{"compound": "CsCl-type PdCu", "system": "pressurized to 8 GPa", "method": "HSE", "electronic density of states near the Fermi level (within about 0.2 eV) [states/eV per atom]": 0.221, "mean Fermi speed [10⁵ m/s]": 8.794}
{"compound": "Ga2Al3P5", "space_group": "R3m, #160", "method": "GGA-PBEsol", "E_form [eV per atom]": -0.5}
{"compound": "GaAl5P6", "space_group": "Pmm2", "method": "PET-OMAD-S (machine-learned potential)", "average volume per atom [Å³/atom]": 20}
{"compound": "Cs2CaZnAs2", "space_group": "P-4m2, #115", "method": "HISS", "calculated VBM–CBM gap [eV]": 1.6}
{"compound": "PdO2", "space_group": "P6_3mc, #186", "system": "(0001) plane strained biaxially by +1%", "method": "HSE06+D3(BJ)", "calculated smallest valence-to-conduction band gap at the same k-point [eV]": 2.872}
{"compound": "Cd5ZnSe2Te4", "space_group": "P3m1", "method": "r²SCAN", "average volume per atom [Å³/atom]": 32}
{"compound": "CdMg2Se2Te", "space_group": "Cmc2_1, #36", "method": "r²SCAN", "average volume per atom [Å³/atom]": 29}
{"compound": "D022 VAl3", "space_group": "I4/mmm", "system": "+0.5% biaxial strain in the (110) plane", "method": "r2SCAN-L", "electronic density of states near the Fermi level (within about 0.2 eV) [states/eV per atom]": 0.234, "mean Fermi speed [10⁵ m/s]": 1.984, "strain energy per atom [meV per atom]": 0.568, "mean in-plane normal stress in the tension-positive convention [GPa]": 1.681}
{"compound": "TaNiCu2", "space_group": "P4mm, #99", "method": "r2SCAN+rVV10", "average volume per atom [Å³/atom]": 13}
{"compound": "ScInN2", "space_group": "P3m1, #156", "system": "-1.5% axial strain in the [1-100] direction", "method": "AM05", "average volume per atom [Å³/atom]": 15}
{"compound": "SnCdS2", "space_group": "C2, #5", "method": "optB88-vdW", "E_form [eV per atom]": -0.6}
{"compound": "In2O3", "space_group": "Pbcn, #60", "system": "-0.75% axial strain in the [010] direction", "method": "evGW0@PBEsol", "calculated VBM–CBM gap [eV]": 1.9, "lab value": "unstrained In2O3 (Ia-3): band gap = 2.7 eV"}